Crystal, Symmetry, Case, Theory, Remark, Result, observed
ordered Hf0.75Zr0.25O2, "Amm2, orthorhombic", "neutral Zr_Hf (site 2 of 2), 24-atom cell, chemical potentials of the pure elements", PW91, doubtful: it includes the strain energy of another functional's geometry, defect formation enthalpy ΔHf -0.01 eV, -
ordered Hg0.5Zn0.5Se0.5Te0.5, "R3m, rhombohedral", "P_Te, on 1 of 7 sublattice sites", SevenNet-0 (machine-learned potential), -, substitution energy E_sub 0.54 eV, -
K2GeF6, "P-3, trigonal", "neutral F_i, calculated in a cell of 27 atoms", vdW-DF-cx, -, calculated largest spacing between adjacent energy levels near the Fermi level 4.419 eV; calculated electronic gap between occupied and empty levels 1.388 eV, -
NaScPd2, "P4/mmm, tetragonal", -, PBE, without LO-TO splitting, highest optical phonon frequency at Γ 229 1/cm, -
Mg3Zn2Cd3S8, Pm, -, PET-OMAD-S+D3(BJ) (machine-learned potential), -, "G_VRH 18.50 GPa; aggregate Young's modulus Y (VRH) 50.76 GPa; Γ-point frequency of the computational cell's topmost phonon branch 394.4 1/cm; energy of mixing ΔE_mix (reference states: Mg3Zn5S8 and Mg3Cd5S8, both in space group Pm) 5.479 meV/atom; Poisson's ratio (Voigt–Reuss–Hill average) 0.372; polycrystalline longitudinal elastic wave velocity vl 4.884 km/s", -
Cs2Ca2Br5Cl, I4/mmm, -, PBE, doubtful: the cell and its end members may not have kept one structure, "energy of mixing ΔE_mix (reference states: CsCaBr3 and CsCaCl3, both in space group Pm-3m) 1.410 meV/atom", -
PbSn4Te5(110) surface, "I4/mmm, tetragonal", 9.7 Å thick, PBEsol, -, electron affinity χ 3.94 eV, -
cubic HgTe(110) surface, "F-43m, cubic", 11.8 Å thick, PBE, -, electron affinity χ 4.58 eV, HgTe (F-43m): electron affinity = 5.5 eV